Calculated properties

1. MgPd<sub>7</sub>As<sub>2</sub> (I4/mmm): DFT (r2SCAN) shear modulus 46.4 GPa, modulus of elasticity in tension 126 GPa, Poisson's ratio (μ) 0.36, calculated density 9.49 g/cc, bulk modulus of elasticity 148 GPa, elastic anisotropy index Aᵁ 0.23
2. C<sub>24</sub>H<sub>20</sub>Mn<sub>3</sub>N<sub>10</sub>O<sub>10</sub> (P-1): r²SCAN+rVV10 shear modulus 7.9 GPa, modulus of elasticity in tension 20.9 GPa, Poisson's ratio (μ) 0.33, calculated density 1.89 g/cc, bulk modulus of elasticity 17.9 GPa, elastic anisotropy index Aᵁ 5.4